DFT results

We ran r²SCAN with semicore states on an O atom (bonded to 2 Ga and 1 Zn at 1.81 to 2.08 Å) in amorphous InGaZnO$_4$ (defect-free, quenched sample 5) (remark: such values missed their lab check; a learned potential made the glass) and found that its ¹⁷O QCC (C_Q) is 3.41 MHz.